{"formula": "Mg9InSn2", "sg": "P4/mmm", "case": "neutral H interstitial, 24-atom cell, from the pure elements", "xc": "r2SCAN+SOC", "remark": "doubtful: it includes the strain energy of another functional's geometry", "E_form [eV]": 0.18}
{"formula": "Al2RhRu", "sg": "Fm-3m", "case": "V(Rh)[0] defect, supercell size: 32 atoms, reference: pure elements", "xc": "hybrid DFT (HSE06)", "remark": "doubtful: it includes the strain energy of another functional's geometry", "E_form [eV]": 3.75}
{"formula": "Hf4C3N", "sg": "P4/mmm", "case": "(110) surface, 11.4 Å film", "xc": "r2SCAN+SOC", "work function [eV]": 3.36}
{"formula": "LaCuSe2", "sg": "P21/c", "case": "P substituting for Se (3-fold site), 1 in 16", "xc": "DFT (r2SCAN)", "lattice parameter along the a axis [Å]": 6.848, "lattice parameter b [Å]": 7.592, "lattice constant c [Å]": 7.226, "average bond length at the dopant site (3 nearest neighbors) [Å]": 2.301, "volumetric strain based on volume per atom [%]": -0.403}
{"formula": "La4S5Se2Te", "sg": "P1", "xc": "hybrid DFT (HSE06)", "calculated E_gap [eV]": 1.16}
{"formula": "AuNbV", "sg": "Cmmm", "xc": "TM", "DOS within ~0.4 eV of E_F [states/eV per atom]": 0.779, "enthalpy of mixing ΔH_mix from the Fmmm end members Nb2Au and V2Au [meV atom⁻¹]": 19.60}
{"formula": "TaVP2O10", "sg": "P4mm", "xc": "hybrid DFT (HSE06)", "remark": "doubtful: it includes the strain energy of another functional's geometry", "enthalpy of mixing ΔH_mix from the P4/nmm end members TaPO5 and VPO5 [meV atom⁻¹]": 22.13}
{"formula": "Ag8Al2PdZn", "sg": "Cm", "case": "near configuration", "xc": "DFT (LDA)", "DOS within ~0.4 eV of E_F [states/eV per atom]": 0.304}
{"formula": "Ge3Pu", "sg": "P4/mmm", "case": "Y(Pu) defect, 1 of 8 replaced", "xc": "DFT-PBEsol", "substitution energy [eV]": 0.43}
{"formula": "MgScY", "sg": "P4/nmm", "xc": "PET-MAD-S 1.6 (machine-learned potential)", "volume per atom [A^3/atom]": 27.1}
{"formula": "Sn5Ge7", "sg": "P3", "case": "In substituting for Ge (next to 4 Sn), 1 in 21", "xc": "DFT (r2SCAN)", "lattice parameter along the a axis [Å]": 7.392, "lattice constant c [Å]": 7.115, "average bond length at the dopant site (4 nearest neighbors) [Å]": 2.731, "volumetric strain based on volume per atom [%]": 1.081}
{"formula": "Mg2Zn3Ga4", "sg": "Fmmm", "case": "In substituting for Ga, 1 in 16", "xc": "DFT-PBEsol", "DOS within ~0.4 eV of E_F [states/eV per atom]": 0.348}
{"formula": "VSe2", "case": "I substituting for Se in a sheet, 7.14% I", "xc": "HLE16", "total magnetic moment per cell [Bohr magnetons]": 8, "maximum site-projected spin moment [Bohr magnetons]": 2.318}
{"formula": "In3Sn3Y10", "sg": "P-62m", "case": "V(Y)[0] defect (next to 3 In, 3 Sn and 2 Y), supercell size: 32 atoms, reference: pure elements", "xc": "MS1", "remark": "doubtful: it includes the strain energy of another functional's geometry", "E_form [eV]": 2.93}
{"formula": "LiMgH3", "sg": "R-3", "case": "(11-20) surface, 9.9 Å film", "xc": "vdW-DF-cx", "remark": "doubtful: it includes the strain energy of another functional's geometry", "surface energy γ [J m⁻²]": 0.72}
{"formula": "In3Ga2As3Sb2", "sg": "Imm2", "xc": "DFT (LDA)", "remark": "doubtful: it includes the strain energy of another functional's geometry", "enthalpy of formation [eV atom⁻¹]": -0.15}
{"formula": "Ni8SbSn2", "sg": "Immm", "case": "(001) surface, 5.5 Å thick film", "xc": "DFT (LDA)", "DOS within ~0.2 eV of E_F [states/eV per atom]": 0.852}
{"formula": "Ca2RhZn3", "sg": "R-3m", "case": "V(Zn)[0] defect, 24-atom supercell", "xc": "MS-B86bl", "DOS within ~0.4 eV of E_F [states/eV per atom]": 0.548}
{"formula": "Ni3V", "case": "(10-10) thin film, ~8 Å thick, outermost Ni replaced by Co", "xc": "DFT-PBEsol", "remark": "doubtful", "net magnetic moment μ [μB/atom]": 0.12}
{"formula": "HfTi2MoN4", "sg": "P-3m1", "xc": "r2SCAN+SOC", "DOS within ~0.4 eV of E_F [states/eV per atom]": 0.446}
{"formula": "CsKSeTe", "sg": "P3m1", "xc": "DFT-PBEsol", "harmonic mean of the directional hole effective masses [m_0]": 1.545, "G_H [GPa]": 6.31, "Young's modulus (Voigt–Reuss–Hill average) [GPa]": 16.41, "stiffness matrix element C11 [GPa]": 25.36, "stiffness matrix element C12 [GPa]": 13.87, "stiffness matrix element C13 [GPa]": 9.37}
{"formula": "CsF2Tl", "sg": "C2/m", "case": "(001) surface, 10.8 Å thick film", "xc": "hybrid DFT (HSE06)", "surface energy γ [J m⁻²]": 0.28}
{"formula": "Ir2Ni3", "sg": "R-3m", "case": "(10-11) surface, 6.8 Å thick film", "xc": "DFT-PBEsol", "DOS within ~0.2 eV of E_F [states/eV per atom]": 1.786, "electron spin polarization in an energy window around E_F [%]": -23.90, "maximum site-projected spin moment [Bohr magnetons]": 0.609}
{"formula": "reidite (zirconium silicate)", "sg": "I41/a", "case": "H(O) defect, 1 of 16 replaced", "xc": "r2SCAN+rVV10", "total magnetic moment per cell [Bohr magnetons]": 1, "maximum site-projected spin moment [Bohr magnetons]": 0.257}
{"formula": "Hf2N2O", "sg": "P21/m", "case": "Se substituting for N (4-fold site), 1 in 16", "xc": "hybrid DFT (HSE06)", "substitution energy [eV]": 2.31}
{"formula": "gallium monoxide", "sg": "P41212", "case": "(001) surface, 11.2 Å thick film", "xc": "DFT-PBEsol", "calculated E_gap [eV]": 0.00}
{"formula": "HfIr2Mg", "sg": "P4/mmm", "xc": "DFT (LDA)", "calculated E_gap [eV]": 0.00}
{"formula": "C7Hf3NbTa3", "sg": "I4mm", "case": "P(C) defect (site 1 of 7), with 14.3% phosphorus", "xc": "BEEF-vdW", "DOS within ~0.4 eV of E_F [states/eV per atom]": 0.299}
{"formula": "Br6CdMn2", "sg": "C2/m", "xc": "hybrid DFT (HSE06)", "net magnetic moment μ [μB/atom]": 1.11}
{"formula": "GaIn7Se8", "sg": "Cm", "xc": "MACE-MPA-0+D3(BJ) (machine-learned potential)", "lowest Γ-point phonon frequency excluding acoustic modes (imaginary reported as negative) [1/cm]": 44.84}
{"formula": "chalcopyrite cadmium tin arsenide", "case": "P(As) defect, 1 of 20 replaced", "xc": "hybrid DFT (HSE06)", "remark": "doubtful: it includes the strain energy of another functional's geometry", "substitution energy [eV]": 0.02}
{"formula": "gallium(III) sulfide", "sg": "Cm", "case": "Ge(Ga) defect (site 4 of 4), 1 of 12 replaced", "xc": "DFT (r2SCAN)", "substitution energy [eV]": 2.38}